Calculated properties

Task: estimate the DFT (r2SCAN) result for the (11-20) surface of MnCuGa in P63/mmc (8.2 Å film).
Answer: mean nearest-neighbour distance 2.511 Å, z_max − z_min of the slab's atomic positions 6.532 Å and minimum nearest-neighbour distance 2.378 Å

Q: What does r2SCAN+rVV10 give for a (101)-oriented surface of Co₄Cu in I4/m (8.9 Å film)?
A: The mean density of states in a window of roughly ±0.2 eV centred on E_F is 0.726 states/eV per atom, the spin polarization around the Fermi energy is -66.60 % and the maximum site-projected spin moment is 2.091 μB.